Relaxed structures from a DFT study of interstitial Be at the threading edge (a-type) dislocation in AlN (P63mc)

They can include metastable forms and reference structures, such as a clean host or a free molecule. Learned potentials proposed many of the starting structures, and made any amorphous part.

The defect in the dipole's cell (Al340BeN340, charge +1, net moment 1 μB), relaxed in r2SCAN:
681
Lattice="26.4386 0 -0.0002 1.6211 26.9622 -0.0001 0 0 9.9566" pbc="T T T"
Al 22.215 16.179 0
Al 19.856 22.07 0.032
N 8.989 9.062 1.817
N 23.598 18.949 1.814
N 22.165 0.133 1.903
N 18.897 0.173 1.903
N 25.48 0.26 1.898
N 2.366 0.435 1.895
N 15.573 0.37 1.9
N 5.681 0.606 1.896
N 12.25 0.582 1.898
N 8.965 0.679 1.898
N 20.552 2.812 1.895
N 23.784 2.822 1.896
N 0.624 2.935 1.895
N 17.31 2.898 1.897
N 3.942 3.107 1.896
N 14.007 3.084 1.898
N 7.301 3.313 1.899
N 10.65 3.309 1.899
N 18.999 5.519 1.892
N 22.174 5.476 1.89
N 25.36 5.516 1.891
N 2.149 5.643 1.895
N 15.796 5.642 1.897
N 5.447 5.86 1.903
N 12.512 5.865 1.904
N 8.986 6.251 1.93
N 20.656 8.191 1.883
N 23.718 8.181 1.882
N 17.618 8.293 1.883
N 26.772 8.268 1.881
N 3.337 8.454 1.877
N 14.633 8.477 1.879
N 6.216 8.744 1.853
N 11.763 8.757 1.853
N 22.194 10.886 1.875
N 25.179 10.933 1.874
N 19.218 10.969 1.877
N 1.691 11.107 1.874
N 16.283 11.158 1.878
N 4.595 11.361 1.869
N 13.381 11.386 1.87
N 7.49 11.616 1.854
N 10.486 11.622 1.854
N 20.728 13.627 1.87
N 23.676 13.594 1.867
N 17.821 13.843 1.877
N 26.602 13.759 1.87
N 3.066 14.012 1.874
N 14.908 14.053 1.876
N 5.993 14.228 1.867
N 11.981 14.245 1.869
N 8.987 14.307 1.865
N 22.204 16.253 1.861
N 25.102 16.381 1.86
N 19.344 16.511 1.869
N 1.543 16.67 1.876
N 16.431 16.729 1.881
N 4.483 16.871 1.874
N 13.487 16.899 1.877
N 7.477 16.978 1.873
N 10.492 16.986 1.874
N 20.899 19.174 1.85
N 26.388 19.319 1.88
N 18.021 19.389 1.886
N 2.9 19.51 1.877
N 5.92 19.63 1.878
N 15.053 19.555 1.882
N 8.975 19.679 1.879
N 12.03 19.653 1.88
N 19.961 21.896 1.88
N 24.305 21.853 1.852
N 27.493 22.077 1.875
N 4.217 22.224 1.885
N 16.794 22.16 1.873
N 7.381 22.319 1.886
N 10.532 22.34 1.886
N 13.671 22.284 1.887
N 22.139 24.364 1.919
N 25.541 24.542 1.905
N 18.742 24.616 1.901
N 2.435 24.738 1.894
N 15.423 24.847 1.896
N 5.712 24.894 1.892
N 8.954 24.981 1.893
N 12.178 24.967 1.894
Be 20.646 20.602 2.431
Al 18.918 1.998 2.475
Al 22.167 1.956 2.475
Al 25.447 2.059 2.475
Al 2.318 2.225 2.475
Al 15.622 2.176 2.476
Al 5.651 2.407 2.475
Al 12.291 2.388 2.475
Al 8.972 2.492 2.475
Al 20.577 4.617 2.476
Al 23.773 4.625 2.476
Al 0.562 4.728 2.477
Al 17.372 4.704 2.476
Al 3.837 4.893 2.479
Al 14.112 4.879 2.478
Al 7.197 5.102 2.499
Al 10.755 5.102 2.497
Al 19.103 7.318 2.479
Al 22.184 7.273 2.478
Al 25.273 7.312 2.479
Al 1.906 7.433 2.481
Al 16.053 7.439 2.481
Al 4.908 7.624 2.482
Al 13.067 7.632 2.482
Al 7.736 7.931 2.488
Al 10.246 7.938 2.489
Al 20.683 9.981 2.479
Al 23.701 9.969 2.478
Al 17.692 10.089 2.479
Al 26.707 10.06 2.478
Al 3.227 10.248 2.476
Al 14.751 10.278 2.476
Al 6.128 10.517 2.471
Al 11.853 10.531 2.471
Al 8.989 10.759 2.469
Al 19.218 12.75 2.479
Al 22.195 12.66 2.478
Al 25.184 12.71 2.476
Al 1.688 12.896 2.474
Al 16.298 12.954 2.477
Al 4.596 13.147 2.473
Al 13.385 13.172 2.474
Al 7.508 13.364 2.474
Al 10.469 13.371 2.475
Al 23.691 15.35 2.477
Al 20.708 15.385 2.481
Al 26.622 15.535 2.475
Al 17.817 15.629 2.479
Al 3.077 15.801 2.475
Al 14.903 15.841 2.478
Al 6.008 15.999 2.475
Al 11.965 16.016 2.477
Al 8.986 16.074 2.475
Al 22.2 17.973 2.485
Al 25.097 18.13 2.473
Al 19.363 18.266 2.492
Al 1.495 18.46 2.478
Al 16.471 18.514 2.484
Al 4.446 18.653 2.475
Al 13.508 18.681 2.478
Al 7.46 18.756 2.474
Al 10.493 18.765 2.475
Al 26.046 21.088 2.469
Al 18.213 21.159 2.491
Al 2.692 21.285 2.47
Al 15.18 21.338 2.476
Al 5.827 21.412 2.471
Al 12.08 21.438 2.474
Al 8.96 21.463 2.472
Al 23.931 23.625 2.479
Al 20.364 23.686 2.489
Al 17.004 23.939 2.477
Al 27.278 23.85 2.471
Al 4.116 24.007 2.471
Al 7.352 24.108 2.472
Al 10.557 24.131 2.473
Al 13.762 24.073 2.474
Al 22.148 26.237 2.475
Al 25.478 26.346 2.475
Al 18.812 26.43 2.475
Al 2.368 26.525 2.474
Al 15.483 26.644 2.475
Al 5.679 26.686 2.472
Al 8.955 26.781 2.473
Al 12.205 26.767 2.473
Al 23.323 20.544 2.599
N 7.705 7.841 4.34
N 10.278 7.844 4.34
N 8.991 10.729 4.326
N 7.517 13.344 4.349
N 10.463 13.351 4.35
N 23.694 15.337 4.35
N 22.169 17.945 4.333
N 25.062 18.134 4.344
N 18.916 2.012 4.387
N 22.167 1.969 4.387
N 25.447 2.081 4.385
N 15.621 2.197 4.386
N 2.317 2.252 4.385
N 5.655 2.433 4.389
N 12.29 2.411 4.39
N 8.974 2.513 4.39
N 20.578 4.626 4.38
N 23.773 4.637 4.38
N 0.558 4.745 4.38
N 17.376 4.715 4.382
N 3.833 4.915 4.384
N 14.118 4.896 4.385
N 7.215 5.135 4.392
N 10.744 5.131 4.392
N 19.109 7.314 4.372
N 22.184 7.274 4.372
N 25.269 7.313 4.37
N 1.892 7.427 4.367
N 16.069 7.427 4.369
N 4.877 7.6 4.361
N 13.1 7.604 4.362
N 20.681 9.973 4.367
N 23.702 9.963 4.366
N 26.712 10.049 4.364
N 17.687 10.073 4.367
N 3.233 10.23 4.363
N 14.748 10.257 4.366
N 6.132 10.489 4.351
N 11.85 10.502 4.352
N 19.204 12.733 4.364
N 22.192 12.651 4.361
N 25.193 12.698 4.36
N 1.702 12.88 4.362
N 16.286 12.935 4.367
N 4.61 13.126 4.36
N 13.373 13.151 4.362
N 20.69 15.367 4.356
N 26.629 15.524 4.359
N 17.811 15.617 4.369
N 3.086 15.783 4.363
N 14.896 15.825 4.368
N 6.016 15.986 4.36
N 11.959 16.002 4.361
N 8.987 16.062 4.358
N 19.391 18.276 4.371
N 1.478 18.445 4.365
N 16.486 18.505 4.373
N 4.44 18.644 4.367
N 13.513 18.673 4.371
N 7.459 18.752 4.367
N 10.495 18.76 4.368
N 22.974 20.611 4.362
N 25.946 21.083 4.39
N 18.291 21.16 4.375
N 2.66 21.288 4.383
N 15.208 21.338 4.382
N 5.818 21.418 4.377
N 12.09 21.441 4.378
N 8.961 21.469 4.376
N 23.904 23.628 4.404
N 20.369 23.666 4.388
N 17.02 23.943 4.392
N 27.26 23.86 4.389
N 4.109 24.024 4.384
N 7.352 24.123 4.381
N 10.562 24.143 4.382
N 13.771 24.084 4.385
N 22.142 26.245 4.396
N 18.812 26.447 4.388
N 25.473 26.365 4.391
N 2.365 26.55 4.386
N 5.68 26.711 4.385
N 15.485 26.663 4.388
N 8.957 26.801 4.385
N 12.207 26.786 4.386
Al 5.435 5.87 4.939
Al 12.523 5.873 4.938
Al 8.984 6.309 4.859
Al 8.99 9.002 4.939
Al 18.892 0.208 4.964
Al 22.171 0.165 4.963
Al 25.485 0.291 4.965
Al 15.565 0.406 4.964
Al 2.369 0.465 4.964
Al 5.682 0.631 4.962
Al 12.245 0.608 4.962
Al 8.964 0.699 4.961
Al 20.554 2.834 4.963
Al 23.789 2.846 4.962
Al 17.308 2.925 4.961
Al 0.626 2.962 4.961
Al 3.942 3.135 4.959
Al 14.004 3.112 4.958
Al 7.301 3.341 4.953
Al 10.648 3.336 4.953
Al 19.003 5.529 4.96
Al 22.176 5.487 4.961
Al 25.358 5.53 4.96
Al 2.141 5.657 4.955
Al 15.805 5.653 4.955
Al 20.657 8.187 4.965
Al 23.718 8.179 4.964
Al 17.62 8.284 4.965
Al 26.771 8.264 4.963
Al 3.332 8.44 4.963
Al 14.639 8.46 4.963
Al 6.221 8.709 4.954
Al 11.758 8.72 4.953
Al 22.194 10.873 4.967
Al 25.187 10.92 4.966
Al 19.209 10.95 4.968
Al 1.703 11.089 4.964
Al 16.272 11.135 4.965
Al 4.609 11.337 4.961
Al 13.367 11.36 4.962
Al 7.503 11.585 4.958
Al 10.474 11.592 4.959
Al 20.717 13.602 4.971
Al 23.684 13.574 4.967
Al 26.618 13.74 4.965
Al 17.805 13.816 4.969
Al 3.086 13.987 4.963
Al 14.89 14.027 4.966
Al 6.009 14.206 4.962
Al 11.966 14.221 4.964
Al 8.987 14.289 4.961
Al 22.199 16.216 4.96
Al 25.108 16.366 4.969
Al 19.334 16.479 4.983
Al 1.558 16.645 4.965
Al 16.417 16.702 4.971
Al 4.495 16.852 4.966
Al 13.474 16.879 4.968
Al 7.48 16.965 4.964
Al 10.487 16.973 4.965
Al 23.555 18.944 4.995
Al 20.926 19.131 5.009
Al 26.367 19.291 4.969
Al 18.025 19.364 4.983
Al 2.889 19.494 4.97
Al 15.052 19.538 4.976
Al 5.916 19.624 4.967
Al 12.027 19.645 4.969
Al 8.973 19.675 4.967
Al 24.214 21.838 5.015
Al 19.916 21.939 5.039
Al 27.457 22.075 4.98
Al 4.207 22.232 4.969
Al 16.805 22.162 4.995
Al 7.378 22.328 4.966
Al 10.532 22.347 4.967
Al 13.673 22.289 4.971
Al 22.146 24.413 4.969
Al 25.541 24.569 4.969
Al 18.727 24.66 4.979
Al 2.433 24.762 4.967
Al 5.713 24.915 4.965
Al 15.418 24.87 4.969
Al 8.954 24.999 4.964
Al 12.175 24.984 4.965
N 6.216 8.743 6.832
N 11.763 8.758 6.832
N 8.989 9.062 6.795
N 4.595 11.361 6.847
N 13.381 11.387 6.848
N 7.49 11.616 6.832
N 10.486 11.623 6.832
N 20.727 13.622 6.848
N 23.681 13.582 6.843
N 5.994 14.228 6.846
N 11.982 14.245 6.847
N 8.988 14.307 6.844
N 22.217 16.208 6.817
N 25.102 16.384 6.845
N 23.6 18.965 6.845
N 26.383 19.311 6.849
N 22.164 0.137 6.881
N 18.896 0.185 6.881
N 25.474 0.252 6.878
N 2.363 0.43 6.874
N 15.568 0.381 6.877
N 5.68 0.604 6.875
N 12.25 0.581 6.877
N 8.965 0.677 6.877
N 20.553 2.815 6.874
N 23.785 2.822 6.873
N 0.622 2.932 6.873
N 17.309 2.902 6.876
N 3.941 3.105 6.874
N 14.005 3.087 6.875
N 7.301 3.312 6.877
N 10.65 3.309 6.878
N 18.999 5.52 6.87
N 22.174 5.477 6.868
N 25.36 5.515 6.869
N 2.149 5.642 6.873
N 15.795 5.644 6.875
N 5.447 5.86 6.881
N 12.511 5.866 6.882
N 8.986 6.251 6.908
N 20.656 8.191 6.861
N 23.718 8.18 6.86
N 17.617 8.294 6.861
N 26.772 8.267 6.859
N 3.337 8.453 6.855
N 14.634 8.479 6.857
N 22.195 10.884 6.853
N 25.181 10.929 6.851
N 19.217 10.969 6.855
N 1.691 11.107 6.853
N 16.284 11.162 6.857
N 26.603 13.76 6.85
N 17.826 13.853 6.86
N 3.067 14.012 6.852
N 14.909 14.055 6.854
N 19.364 16.541 6.87
N 1.545 16.67 6.855
N 16.436 16.733 6.859
N 4.484 16.871 6.852
N 13.489 16.899 6.855
N 7.477 16.978 6.851
N 10.493 16.986 6.852
N 21.019 19.209 6.875
N 18.051 19.395 6.862
N 2.894 19.507 6.855
N 15.068 19.549 6.863
N 5.918 19.629 6.857
N 8.976 19.679 6.858
N 12.036 19.651 6.86
N 24.105 21.786 6.919
N 19.978 21.965 6.855
N 27.423 22.05 6.88
N 16.837 22.141 6.888
N 4.199 22.218 6.868
N 7.377 22.317 6.866
N 10.535 22.339 6.866
N 13.684 22.279 6.87
N 22.13 24.39 6.894
N 25.516 24.519 6.886
N 2.422 24.726 6.875
N 18.732 24.654 6.886
N 15.428 24.843 6.877
N 5.708 24.89 6.872
N 8.953 24.98 6.871
N 12.18 24.964 6.873
Al 6.128 10.517 7.449
Al 11.853 10.532 7.45
Al 8.99 10.759 7.447
Al 22.225 17.915 7.437
Al 19.466 18.359 7.449
Al 22.689 20.498 7.428
Al 25.899 21.047 7.446
Al 18.394 21.17 7.425
Al 2.656 21.279 7.447
Al 5.818 21.41 7.449
Al 20.353 23.668 7.426
Al 17.023 23.932 7.446
Al 22.142 26.243 7.45
Al 18.808 26.446 7.449
Al 18.919 2.004 7.453
Al 22.168 1.956 7.452
Al 25.445 2.054 7.453
Al 2.316 2.222 7.454
Al 15.619 2.182 7.453
Al 5.65 2.406 7.453
Al 12.291 2.388 7.453
Al 8.972 2.491 7.453
Al 20.577 4.619 7.454
Al 23.774 4.625 7.454
Al 0.562 4.726 7.455
Al 17.371 4.706 7.455
Al 3.837 4.892 7.457
Al 14.111 4.881 7.457
Al 7.196 5.101 7.478
Al 10.754 5.102 7.475
Al 19.103 7.318 7.458
Al 22.184 7.274 7.456
Al 25.274 7.311 7.457
Al 1.906 7.431 7.459
Al 16.053 7.44 7.459
Al 4.908 7.623 7.461
Al 13.067 7.633 7.46
Al 7.736 7.93 7.466
Al 10.247 7.938 7.467
Al 20.683 9.98 7.457
Al 23.702 9.968 7.456
Al 17.692 10.09 7.458
Al 26.709 10.058 7.456
Al 3.228 10.248 7.454
Al 14.752 10.28 7.455
Al 22.196 12.658 7.454
Al 25.188 12.705 7.454
Al 19.218 12.751 7.457
Al 1.689 12.897 7.453
Al 16.301 12.961 7.455
Al 4.596 13.147 7.451
Al 13.387 13.174 7.452
Al 7.509 13.364 7.453
Al 10.47 13.371 7.453
Al 23.701 15.334 7.453
Al 20.714 15.382 7.457
Al 26.623 15.538 7.453
Al 17.832 15.651 7.458
Al 3.077 15.802 7.453
Al 14.91 15.846 7.455
Al 6.008 16 7.454
Al 11.967 16.016 7.455
Al 8.987 16.074 7.454
Al 25.087 18.146 7.453
Al 1.485 18.462 7.453
Al 16.509 18.524 7.457
Al 4.442 18.654 7.453
Al 13.52 18.681 7.455
Al 7.459 18.757 7.453
Al 10.497 18.765 7.453
Al 15.214 21.333 7.451
Al 12.089 21.436 7.452
Al 8.96 21.463 7.451
Al 23.873 23.604 7.455
Al 27.253 23.833 7.451
Al 4.108 24.003 7.45
Al 7.35 24.106 7.451
Al 10.559 24.13 7.451
Al 13.768 24.07 7.451
Al 25.467 26.333 7.452
Al 2.362 26.517 7.452
Al 15.486 26.642 7.451
Al 5.676 26.683 7.451
Al 8.954 26.779 7.451
Al 12.206 26.766 7.451
N 19.108 7.314 9.35
N 22.184 7.274 9.35
N 25.269 7.312 9.349
N 1.892 7.426 9.346
N 16.069 7.428 9.348
N 4.877 7.599 9.339
N 13.1 7.606 9.34
N 7.705 7.84 9.318
N 10.278 7.844 9.319
N 20.68 9.972 9.345
N 23.703 9.961 9.344
N 26.713 10.047 9.343
N 17.687 10.074 9.345
N 3.233 10.23 9.341
N 14.749 10.259 9.344
N 6.133 10.489 9.33
N 11.851 10.503 9.33
N 8.991 10.729 9.304
N 22.193 12.647 9.34
N 19.204 12.732 9.342
N 25.198 12.691 9.338
N 1.704 12.879 9.341
N 16.289 12.941 9.345
N 4.611 13.126 9.338
N 13.375 13.153 9.34
N 7.518 13.344 9.327
N 10.464 13.351 9.328
N 23.705 15.316 9.331
N 20.699 15.359 9.336
N 26.632 15.523 9.337
N 17.823 15.631 9.346
N 3.087 15.784 9.342
N 14.902 15.828 9.346
N 6.017 15.986 9.338
N 11.961 16.002 9.34
N 8.988 16.063 9.337
N 22.218 17.87 9.304
N 25.074 18.133 9.325
N 19.455 18.329 9.344
N 1.476 18.447 9.345
N 4.439 18.645 9.346
N 13.522 18.673 9.349
N 7.459 18.752 9.345
N 10.497 18.76 9.346
N 18.917 2.018 9.366
N 22.168 1.972 9.365
N 25.446 2.079 9.362
N 15.619 2.204 9.365
N 2.317 2.25 9.363
N 5.654 2.433 9.367
N 12.289 2.411 9.368
N 8.974 2.513 9.368
N 20.579 4.628 9.359
N 23.773 4.637 9.358
N 0.558 4.744 9.358
N 17.375 4.717 9.36
N 3.832 4.914 9.362
N 14.117 4.899 9.364
N 7.214 5.134 9.37
N 10.743 5.131 9.37
N 16.513 18.512 9.354
N 22.641 20.575 9.367
N 25.87 21.057 9.362
N 18.375 21.16 9.364
N 2.642 21.284 9.357
N 15.223 21.333 9.358
N 5.813 21.417 9.355
N 12.095 21.44 9.355
N 8.961 21.468 9.354
N 23.867 23.623 9.382
N 20.364 23.718 9.379
N 17.029 23.948 9.369
N 27.245 23.855 9.366
N 4.105 24.022 9.362
N 7.351 24.122 9.359
N 10.563 24.143 9.36
N 13.775 24.083 9.363
N 22.142 26.256 9.377
N 25.467 26.357 9.368
N 2.362 26.546 9.363
N 18.808 26.473 9.368
N 5.678 26.709 9.363
N 15.486 26.664 9.366
N 8.957 26.8 9.363
N 12.208 26.785 9.364
Al 8.985 6.309 9.837
Al 18.894 0.218 9.942
Al 22.172 0.169 9.941
Al 25.482 0.288 9.941
Al 15.56 0.416 9.943
Al 2.367 0.463 9.941
Al 5.682 0.63 9.939
Al 12.244 0.608 9.94
Al 8.964 0.699 9.939
Al 20.555 2.837 9.941
Al 23.789 2.847 9.94
Al 17.307 2.928 9.939
Al 0.625 2.961 9.939
Al 3.941 3.135 9.937
Al 14.002 3.115 9.937
Al 7.301 3.341 9.931
Al 10.648 3.336 9.931
Al 19.003 5.53 9.939
Al 22.176 5.488 9.94
Al 25.359 5.529 9.938
Al 2.141 5.656 9.934
Al 15.804 5.654 9.934
Al 5.435 5.87 9.917
Al 12.523 5.875 9.916
Al 20.657 8.187 9.943
Al 23.718 8.178 9.942
Al 17.62 8.284 9.943
Al 26.771 8.262 9.942
Al 3.332 8.44 9.941
Al 14.639 8.461 9.941
Al 6.221 8.709 9.932
Al 11.758 8.72 9.932
Al 8.99 9.002 9.917
Al 19.209 10.95 9.946
Al 22.194 10.87 9.945
Al 25.189 10.915 9.945
Al 1.703 11.089 9.942
Al 16.273 11.138 9.943
Al 4.609 11.337 9.939
Al 13.368 11.361 9.94
Al 7.503 11.585 9.936
Al 10.474 11.592 9.937
Al 20.717 13.596 9.948
Al 23.689 13.561 9.947
Al 26.619 13.739 9.942
Al 17.809 13.823 9.943
Al 3.087 13.988 9.941
Al 14.891 14.029 9.944
Al 6.009 14.206 9.94
Al 11.967 14.222 9.942
Al 8.988 14.289 9.939
Al 25.109 16.362 9.941
Al 19.354 16.497 9.933
Al 1.558 16.646 9.943
Al 16.423 16.706 9.948
Al 4.495 16.853 9.943
Al 13.477 16.879 9.946
Al 7.481 16.965 9.942
Al 10.488 16.973 9.943
Al 23.556 18.949 9.904
Al 21.04 19.105 9.907
Al 26.364 19.29 9.948
Al 2.887 19.495 9.947
Al 15.064 19.536 9.949
Al 5.916 19.624 9.945
Al 12.032 19.644 9.946
Al 8.974 19.675 9.944
Al 24.116 21.802 9.895
Al 27.427 22.066 9.928
Al 4.199 22.23 9.942
Al 16.815 22.161 9.932
Al 7.376 22.327 9.943
Al 10.533 22.346 9.943
Al 13.679 22.287 9.944
Al 22.149 24.432 9.948
Al 25.53 24.558 9.945
Al 18.712 24.701 9.946
Al 2.428 24.758 9.943
Al 5.711 24.914 9.942
Al 15.418 24.871 9.945
Al 8.954 24.998 9.942
Al 12.176 24.983 9.942
Al 18.056 19.364 9.954
